Calculated properties

orthorhombic PdPtYLa (space group Amm2, no. 38) by optPBE-vdW → E_form -1.09 eV/atom
tetragonal PbW4La2SiGe2C2 (space group I4mm, no. 107) by HSE06 → E_form -0.22 eV/atom
rhombohedral Ge8Si7C (space group R3m, no. 160) by r²SCAN → E_form 0.18 eV/atom
orthorhombic Al2In3P3As2 (space group Imm2, no. 44) by r2SCAN+rVV10 → E_form -0.47 eV/atom
orthorhombic MgZr4Sc (space group Cmmm, no. 65) by LDA (remark: doubtful: it includes the strain energy of another functional's geometry) → E_form 0.04 eV/atom
Ge3C (space group P-6m2) by r²SCAN → E_form 0.59 eV/atom
Sc3InAlN5 (space group Imm2) by HSE06 → E_form -1.38 eV/atom
cubic InPt4Sr (space group F-43m, no. 216) by r2SCAN-L → E_form -0.66 eV/atom